Q: What does DFT (PBEsol) give for the NbOI2-type TaOI2 monolayer (after relaxation of an initially polar structure) (remark: the same calculation in r2SCAN+rVV10 missed its lab check; it has no polar well)?
A: The metal off-centring along the M–O chain axis is 0.000 Å.